DFT results

Formula	System	Theory	Remark	150 °C rate constant for desorption as the intact molecule, as log10(k/s⁻¹)
amorphous HfO$_2$ with 6.7×10¹⁴ OH/cm²	HfCl4 adsorbed on a full inhibitor layer of butanoic acid (bound by nPrCOOH + OH* → C4H7O2* + H2O; 5.0 per nm²), surface cell area 1.19 nm²	transition-state theory on rev-vdW-DF2//r²SCAN+rVV10	not checked against measurements; one patch of a glass that a learned potential made; with estimated vibrations	12.9